Computed values

- Ga8N5P3 (P3m1, no. 156), (0001) biaxial strain, ε = -1.5%: DFT-PBE strain perpendicular to the (0001) plane 0.717 %
- WMoRu6 (P-6m2, no. 187), (0001) biaxial strain, ε = -2%: DFT-PBEsol strain perpendicular to the (0001) plane 1.298 %